DFT results

r2SCAN meta-GGA run on Ba2 N3 P1 (space group #64) finished: principal component of the electric field gradient at the phosphorus site = -6.17 ×10²¹ V/m², EFG asymmetry parameter η at the P site = 0.46
r2SCAN meta-GGA run on Bi1 Fe1 Mg14 (space group #187) finished: principal component of the electric field gradient at the iron site = -1.27 ×10²¹ V/m², EFG asymmetry parameter η at the Fe site = 0.20, principal component of the electric field gradient at the bismuth site = 8.76 ×10²¹ V/m², EFG asymmetry parameter η at the Bi site = 0.05, unsigned quadrupole coupling constant (QCC) of Bi = 89.4 MHz, highest ν_NQR(Bi) = 14.9 MHz
r2SCAN meta-GGA run on Al1 Fe1 Hf2 (space group #123) finished: principal component of the electric field gradient at the hafnium site = 4.51 ×10²¹ V/m², EFG asymmetry parameter η at the Hf site = 0.00, unsigned quadrupole coupling constant (QCC) of Hf = 368 MHz, highest ν_NQR(Hf) = 78.8 MHz, principal component of the electric field gradient at the iron site = 0.84 ×10²¹ V/m², EFG asymmetry parameter η at the Fe site = 0.00
r2SCAN meta-GGA run on Ag2 In1 La8 (space group #12) finished: principal component of the electric field gradient at the silver site = 2.69 ×10²¹ V/m², EFG asymmetry parameter η at the Ag site = 0.20, principal component of the electric field gradient at the indium site = -4.71 ×10²¹ V/m², EFG asymmetry parameter η at the In site = 0.04, unsigned quadrupole coupling constant (QCC) of In = 87.9 MHz, highest ν_NQR(In) = 14.6 MHz
r2SCAN+rVV10 run on Na3UGe2Te6 (space group C2/m) finished: principal component of the electric field gradient at the germanium site = -1.39 ×10²¹ V/m², EFG asymmetry parameter η at the Ge site = 0.03, unsigned quadrupole coupling constant (QCC) of Ge = 6.59 MHz, highest ν_NQR(Ge) = 1.10 MHz
r2SCAN meta-GGA run on Ge1 Ir1 Mg1 O6 (space group #163) finished: principal component of the electric field gradient at the magnesium site = -0.12 ×10²¹ V/m², EFG asymmetry parameter η at the Mg site = 0.83, unsigned quadrupole coupling constant (QCC) of Mg = 0.577 MHz, highest ν_NQR(Mg) = 0.157 MHz, principal component of the electric field gradient at the germanium site = 2.00 ×10²¹ V/m², EFG asymmetry parameter η at the Ge site = 0.04
r2SCAN meta-GGA run on wendwilsonite (Ca₂Mg(AsO₄)₂·2H₂O) finished: principal component of the electric field gradient at the calcium site = 2.29 ×10²¹ V/m², EFG asymmetry parameter η at the Ca site = 0.56, unsigned quadrupole coupling constant (QCC) of Ca = 2.26 MHz, highest ν_NQR(Ca) = 0.469 MHz, principal component of the electric field gradient at the magnesium site = 1.31 ×10²¹ V/m², EFG asymmetry parameter η at the Mg site = 0.17
r2SCAN+rVV10 run on YZrTe4 (space group P2/m) finished: principal component of the electric field gradient at the yttrium site = -1.92 ×10²¹ V/m², EFG asymmetry parameter η at the Y site = 0.32, principal component of the electric field gradient at the zirconium site = -2.61 ×10²¹ V/m², EFG asymmetry parameter η at the Zr site = 0.33, unsigned quadrupole coupling constant (QCC) of Zr = 11.1 MHz, highest ν_NQR(Zr) = 3.26 MHz
r2SCAN meta-GGA run on GdCmS3 (space group Pnma) finished: principal component of the electric field gradient at the gadolinium site = -6.94 ×10²¹ V/m², EFG asymmetry parameter η at the Gd site = 0.50, unsigned quadrupole coupling constant (QCC) of Gd = 213 MHz, highest ν_NQR(Gd) = 111 MHz
r2SCAN+rVV10 run on Cl4 F2 Rb2 Tc1 (space group #12) finished: principal component of the electric field gradient at the rubidium site = -2.63 ×10²¹ V/m², EFG asymmetry parameter η at the Rb site = 0.96, unsigned quadrupole coupling constant (QCC) of Rb = 8.49 MHz, highest ν_NQR(Rb) = 4.86 MHz, principal component of the electric field gradient at the technetium site = -8.14 ×10²¹ V/m², EFG asymmetry parameter η at the Tc site = 0.02
r2SCAN meta-GGA run on Al2 Ba2 Sn2 Sr1 (space group #71) finished: principal component of the electric field gradient at the tin site = -5.58 ×10²¹ V/m², EFG asymmetry parameter η at the Sn site = 0.53
r2SCAN+rVV10 run on SiBiP (space group Cc) finished: principal component of the electric field gradient at the silicon site = -0.53 ×10²¹ V/m², EFG asymmetry parameter η at the Si site = 0.57, principal component of the electric field gradient at the bismuth site = -30.6 ×10²¹ V/m², EFG asymmetry parameter η at the Bi site = 0.09, unsigned quadrupole coupling constant (QCC) of Bi = 312 MHz, highest ν_NQR(Bi) = 52.0 MHz
r2SCAN meta-GGA run on F7 H4 N1 Sn1 Zr1 (space group #53) finished: principal component of the electric field gradient at the nitrogen site = 0.42 ×10²¹ V/m², EFG asymmetry parameter η at the N site = 0.78, unsigned quadrupole coupling constant (QCC) of N = 0.207 MHz, highest ν_NQR(N) = 0.195 MHz, principal component of the electric field gradient at the zirconium site = -3.79 ×10²¹ V/m², EFG asymmetry parameter η at the Zr site = 0.66
r2SCAN meta-GGA run on Ag2 Se2 Sr1 (space group #166) finished: principal component of the electric field gradient at the selenium site = -5.23 ×10²¹ V/m², EFG asymmetry parameter η at the Se site = 0.00
r2SCAN meta-GGA run on Na1 O8 Tl1 W2 (space group #13) finished: principal component of the electric field gradient at the sodium site = -0.59 ×10²¹ V/m², EFG asymmetry parameter η at the Na site = 0.21, unsigned quadrupole coupling constant (QCC) of Na = 1.48 MHz, highest ν_NQR(Na) = 0.747 MHz, principal component of the electric field gradient at the thallium site = -15.4 ×10²¹ V/m², EFG asymmetry parameter η at the Tl site = 0.99
r2SCAN meta-GGA run on Ga1 O6 Pa1 Sr2 (space group #14) finished: principal component of the electric field gradient at the strontium site = -4.37 ×10²¹ V/m², EFG asymmetry parameter η at the Sr site = 0.56, unsigned quadrupole coupling constant (QCC) of Sr = 32.3 MHz, highest ν_NQR(Sr) = 5.23 MHz, principal component of the electric field gradient at the gallium site = 0.32 ×10²¹ V/m², EFG asymmetry parameter η at the Ga site = 0.67